Calculated properties

According to HSE06 ΔSCF on r2SCAN geometries, an O atom (neighbours Ga at 1.93 Å (which has 5 O), Zn at 2.04 Å (4 O), In at 2.19 Å (6 O), In at 2.22 Å (6 O)) in amorphous InGaZnO4 (cooled at 270 K/ps) (defect-free, quenched sample 4) (remark: not checked against measurements; a learned potential made the glass) has an O 1s core-level shift (CLS) from the mean O binding energy in the pristine film of 0.42 eV.